DFT results

| Compound | Symmetry | Functional | Remark | Total magnetic moment per atom [μB/atom] |
|---|---|---|---|---|
| NiScSe | P-3m1 | r2SCAN+rVV10 | the magnetic order is undecided | 0.0 |
| MoGaB | Cmcm | DFT-r2SCAN | - | 0.0 |